1. Sr3Ga2Al2 in C2/m, Cd substituting for Al, 1 in 8: r2SCAN electronic density of states near the Fermi level (within about 0.4 eV) 0.609 states/eV per atom
2. Zr2Zn3In3 in Pmmm, Hf atom occupying a Zr lattice site (Hf(Zr)), substitution level 1/8: r2SCAN electronic density of states near the Fermi level (within about 0.4 eV) 0.268 states/eV per atom
3. Ti5Nb2Au in I4/mmm, W atom occupying a Ti lattice site (W(Ti)) (next to 8 Ti), substitution level 1/20: r2SCAN electronic density of states near the Fermi level (within about 0.4 eV) 1.319 states/eV per atom
4. Zr2GaSb3 in P-4m2: r²SCAN+SOC electronic density of states near the Fermi level (within about 0.4 eV) 0.349 states/eV per atom
5. Fe5Ga3 in Cmmm, Ru substituting for Fe (site 1 of 3), 10% Ru: PBEsol electronic density of states near the Fermi level (within about 0.4 eV) 0.845 states/eV per atom, spin polarization near the Fermi level -55.79 %, total spin magnetic moment of the cell 18.83 Bohr magnetons, highest spin magnetic moment among all atomic sites 2.158 Bohr magnetons
6. CsYbCoS3 in Cmcm: LDA electronic density of states near the Fermi level (within about 0.4 eV) 1.801 states/eV per atom, spin polarization near the Fermi level -6.76 %, highest spin magnetic moment among all atomic sites 0.460 Bohr magnetons
7. YbP in Fm-3m, neutral Yb vacancy, 32-atom cell: HSE12s electronic density of states near the Fermi level (within about 0.4 eV) 0.940 states/eV per atom
8. Ti4CuBi2 in C2/c, neutral Ti-on-Bi antisite, 28-atom cell: LDA electronic density of states near the Fermi level (within about 0.4 eV) 1.309 states/eV per atom
9. ZrTiPd in P4/mmm, neutral vacancy on the Ti sublattice (V(Ti)), supercell size: 54 atoms: MS-PBEl electronic density of states near the Fermi level (within about 0.4 eV) 0.825 states/eV per atom
10. Pd2AuAgSn4 in P-3m1, neutral Au vacancy, 32-atom cell: r2SCAN electronic density of states near the Fermi level (within about 0.4 eV) 0.408 states/eV per atom
11. TaCo2P2 in P-3m1, As atom occupying a P lattice site (As(P)), substitution level 1/12: HSE06 electronic density of states near the Fermi level (within about 0.4 eV) 0.354 states/eV per atom
12. SrRu2GeP in I4mm, neutral Ge self-interstitial (Ge(i)), supercell size: 25 atoms: LDA electronic density of states near the Fermi level (within about 0.4 eV) 0.363 states/eV per atom
13. Ba3InSb2O9 in P-3m1, Cs atom occupying a Ba lattice site (Cs(Ba)) (site 1 of 2), x_Cs = 16.7%: PBEsol electronic density of states near the Fermi level (within about 0.4 eV) 0.037 states/eV per atom
14. Zr2Ti3Ir in R-3m: HSE06 electronic density of states near the Fermi level (within about 0.4 eV) 0.908 states/eV per atom
15. PtTe2 in P-3m1: r2SCAN electronic density of states near the Fermi level (within about 0.4 eV) 0.367 states/eV per atom
16. Ca2Pd3Bi in R-3m: PBEsol electronic density of states near the Fermi level (within about 0.4 eV) 0.463 states/eV per atom
17. La2Pt4InSi3 in P-4m2: r²SCAN+SOC electronic density of states near the Fermi level (within about 0.4 eV) 0.493 states/eV per atom
18. Pt3B in P2221, N substituting for B, 1 in 8: HSE03 electronic density of states near the Fermi level (within about 0.4 eV) 0.367 states/eV per atom
19. rhombohedral LaNiO3, Sc atom occupying a Ni lattice site (Sc(Ni)), x_Sc = 25%: HISS electronic density of states near the Fermi level (within about 0.4 eV) 0.107 states/eV per atom, spin polarization near the Fermi level 100 %, total spin magnetic moment of the cell 3 Bohr magnetons, highest spin magnetic moment among all atomic sites 1.519 Bohr magnetons
20. BaAl2Ge2 in I4/mmm, Ga atom occupying a Ge lattice site (Ga(Ge)), substitution level 1/10: optB88-vdW electronic density of states near the Fermi level (within about 0.4 eV) 0.292 states/eV per atom
21. BaAuGa in P2_13: r2SCAN electronic density of states near the Fermi level (within about 0.4 eV) 0.372 states/eV per atom
22. CaAu8Al4 in C2/m, In substituting for Al, 1 in 8: PBEsol electronic density of states near the Fermi level (within about 0.4 eV) 0.316 states/eV per atom
23. Ta4Nb3 in P6/mmm: r2SCAN electronic density of states near the Fermi level (within about 0.4 eV) 0.910 states/eV per atom
24. ScCo4Sn2Ge4 in I-42m: HSEsol electronic density of states near the Fermi level (within about 0.4 eV) 0.338 states/eV per atom